| formula | symmetry | case | theory | remark | result |
|---|---|---|---|---|---|
| vacuum-separated Hf0.5Zr0.5O2 (112) slab containing 8 cation planes and constructed from the tetragonal structure (space group P42/nmc) | - | indices defined for lattice constants 3.6, 3.6, 5.2 Å, hafnium and zirconium occupying alternate planes, double-sided adsorption with 1 HCl per side in a 37 Å² cell | one-shot HSE06 on r²SCAN+rVV10 orbitals and geometries | not checked against measurements; it may have no barrier to the lower form; only metastable | γ_surf (mean of both faces, relative to the crystal and free HCl at 0 K) 0.48 J m⁻²; total energy referenced to the bulk monoclinic (P21/c) crystal and isolated HCl molecules at T = 0 K 262.4 meV per cation |
| cubic NTi (112) surface | Fm-3m, cubic | bulk-terminated steps on Ti-terminated (111) terraces, most stable edge termination in PBEsol at chemical potentials midway between the elemental limits, lowest-coordinated atom N (CN = 3), N excess of 1.3 per step period versus bulk plus terraces | LDA on rescaled PBEsol geometries | not checked against measurements | γ_surf (chemical potentials midway between the pure elements' limits) 3.48 J m⁻² |
| 10-cation-layer free-standing (110) slab of NaCl-type ZnO (Fm-3m) | - | 3 adsorbed H2O per face in a 2×2 cell (51 Å²) | r²SCAN on r²SCAN+rVV10 geometries | the same calculation in r2SCAN+rVV10 missed its lab check | γ_surf (mean of both faces, relative to the crystal and free H2O at 0 K) -0.01 J m⁻²; [E(slab + n H2O) − E(bare slab) − n E(H2O)]/n -1.883 eV |
| unsupported 6-cation-layer HfO2 (001) slab cleaved from the antipolar Pbca phase | - | indexed with a = 10.0 Å, b = 5.2 Å, c = 5.0 Å, clean slab biaxially strained by -3% | LDA on r²SCAN+rVV10 geometries | not checked against measurements; it may have no barrier to the lower form; only metastable | γ_surf (mean of both faces, relative to the equally strained crystal) 2.13 J m⁻²; excess energy over the strain-free bulk monoclinic polymorph (P21/c) 623.9 meV per cation; absolute difference in E_vac between the top and bottom surfaces 0.00 eV |